Task: estimate the r²SCAN result for N interstitial in an Ru(0001)/amorphous Al2O3/Ru(0001) stack (1.1 Å from the outermost electrode layer at interface 1, areal density 10.5×10¹³ cm⁻²) (remark: one site in one model; only its sign was checked against measurements).
Answer: electron Schottky barrier shift (positive if the effective work function rises) -0.02 eV

Q: What does r²SCAN give for an O atom (bonded to 2 In and 2 Zn; 3.74 Å from the defect) at an O vacancy holding two H (charge +2; as one H on metal and a hydroxyl; the missing O was bonded to 2 In and 2 Ga; nearest metals Ga at 1.8 Å, Ga at 2.2 Å, In at 2.4 Å, In at 2.5 Å and Zn at 3.5 Å) in amorphous In-Ga-Zn-O (In:Ga:Zn = 4:2:3) (remark: not checked against measurements; a learned potential made the glass; without the cell's charged background, about 0.2 eV higher per unit of positive charge; with the core hole its sign may differ)?
A: The initial-state O 1s core-level binding energy shift relative to the O average in the defect-free film is -0.12 eV and the O 1s binding energy shift in the initial-state approximation, relative to the same atom without the defect is 0.24 eV.

Task: estimate the HSE06 on r²SCAN geometries result for an excess Ru atom dissolved in OSG (SiCOH) with 1 methyl : 3 Si (defect charge 0, energetically preferred site of each cell, arithmetic mean over cells) (remark: not checked against measurements; the glass is a bond-switching model).
Answer: solution energy relative to an isolated Ru atom -1.39 eV

Task: estimate the r²SCAN+rVV10 result for one Ti adatom on free-standing monolayer 1H-MoS2 with a 21.8° pentagon-heptagon tilt boundary containing Mo-Mo bonds (at the first-order saddle point of the penetration path).
Answer: structural deformation energy of the sheet 1.84 eV

Q: What does r²SCAN give for cleavage on the (100) plane of Ru (Fm-3m) (cut between atomic planes 1.89 Å apart) (remark: r2SCAN probably overstates the clean faces' magnetism)?
A: The cohesive stress at a rigid separation of 0.15 Å is 21.6 GPa, the cohesive stress at a rigid separation of 0.3 Å is 35.1 GPa, the cohesive stress at a rigid separation of 0.45 Å is 41.8 GPa, the cohesive stress at a rigid separation of 0.6 Å is 43.5 GPa, the cohesive stress at a rigid separation of 0.8 Å is 41.6 GPa and the cohesive stress at a rigid separation of 1.05 Å is 36.2 GPa.

Q: What does r²SCAN-D4//ωB97X-D3(BJ) give for the gas-phase EI fragmentation pathway Ni(C2H4)(CO)3 + e⁻ → [Ni(CO)3]⁺ + C2H4 + 2e⁻ (remark: not checked against measurements; the double hybrid and the other functionals disagree)?
A: The thermodynamic energy threshold E_thr at 0 K is 9.54 eV.

Task: estimate the PBEsol ΔSCF on r²SCAN+rVV10 geometries result for a C atom (bonded to H and 2 C, and to Mo of the surface; C-C 1.43 to 1.45 Å, C-surface Mo 2.58 Å; one of 2 alike) of intact adsorbed benzotriazole on bare Mo(110) surface (coverage 0.89 × 10¹⁴ cm⁻²) (remark: not checked against measurements).
Answer: core-level C 1s binding-energy shift (relative to C bonded to H and 2 C in gaseous benzotriazole, 1.38 and 1.41 Å from its heavy neighbours, after adding the adsorbate-free surface's work function) -1.22 eV

Task: estimate the B2GP-PLYP-D3(BJ)//ωB97X-D3(BJ) result for the gas-phase dissociative ionization e⁻ + Ta(NMe2)4 → Ta(NMe2)3⁺ + NMe2 + 2 e⁻ (remark: not checked against measurements).
Answer: thermodynamic energy threshold E_thr at 0 K 8.50 eV